First-principles data

AuAl2, (311) film, about 13 Å thick, with In for the outermost Al; HISS+SOC; average DOS within approximately ±0.2 eV of the Fermi level 0.376 states/eV per atom
RhPd5 intermetallic (Cmmm, No. 65), (1 0 0) facet, film thickness 7.7 Å; HISS; vacuum work function 5.2 eV
Zr3Ti2NbNi9 intermetallic (Cm, No. 8); MACE-MPA-0 (machine-learned potential); cell volume per atom 14 Å^3/atom
Ga3AlPSb3 (Amm2, No. 38); r2SCAN; lattice parameter a 4.216 Å; unit-cell edge length b 8.456 Å; length of lattice vector c 11.94 Å